DFT results

* amorphous form of InGaZnO4, Zn atom (neighbours O at 1.93, 1.99 and 2.09 Å; H at 1.68 Å; nearest metal Ga at 3.09 Å; 1.68 Å from the defect) at interstitial H (charge -1; as H on metal; nearest metals Zn at 1.7 Å, Ga at 1.7 Å, Zn at 2.7 Å, Ga at 3.2 Å and Ga at 3.2 Å): LAK on r2SCAN geometries (remark: such values missed their lab check; a learned potential made the glass; usually not the lowest form at this charge; the sign means little, as η is near 1) quadrupole coupling C_Q of ⁶⁷Zn -15.6 MHz, field-gradient asymmetry η 0.97
* HfF4 on α-cristobalite SiO2(101) with 4.9 single silanols per nm², molecularly adsorbed at 0.61 per nm²: r2SCAN+rVV10 shortest bond from adsorbate Hf to surface O 2.36 Å, shortest hydrogen bond (O-H···F, from the surface's H to the acceptor) 1.68 Å, largest change in Hf-F bond length on adsorption 0.083 Å
* amorphous HfO2 with 6.7 OH per nm², reaction [CH3S]* + HfCp(NMe2)3 → NMe2* + [CH3S]Hf(C5H5)(NMe2)2 (HfCp(NMe2)3 = (cyclopentadienyl)tris(dimethylamido)hafnium) at a full inhibitor layer of methanethiol (bound by MeSH + OH* → CH3S* + H2O; 3.3 per nm²), 1.19 nm² cell, gas at 10 Pa: transition-state theory on HSE06-D3(BJ)//r2SCAN+rVV10 (remark: not checked against measurements; from a constrained structure, not a true saddle; one patch of a glass that a learned potential made; the true top may be higher; with estimated vibrations) Arrhenius activation energy of the reaction from the adsorbed state (250 °C) 0.70 eV, log10 of the rate constant of the reaction from the adsorbed state in s⁻¹ (250 °C) 1.4, log10 of the reverse rate constant in s⁻¹ (250 °C) 6.7, log10 of the reaction probability per collision (250 °C) -7.1
* clean (0001) surface of Ru, reaction W(CO)6 → W(CO)5* + CO* (dissociative adsorption), cell cross-section 1.01 nm² parallel to the surface: r2SCAN+rVV10 (remark: not checked against measurements) adsorption energy before reaction (negative if bound) -3.93 eV, reaction energy (from the separated reactants to the product) -4.28 eV, reaction energy (from the separated reactants to the product, at the best site found) -4.51 eV
* H/Si(111) (1 ML, on-top sites), ordered monolayer of the alkyne C20H38 (Si-H* + R-C≡CH → Si-CH=CHR*, R = octadecyl), 3.13 molecules/nm², 2 per cell: optB88-vdW on rev-vdW-DF2 geometries (remark: not checked against measurements) reaction energy per molecule (from the uncoated surface and the gas, negative if favourable) -4.02 eV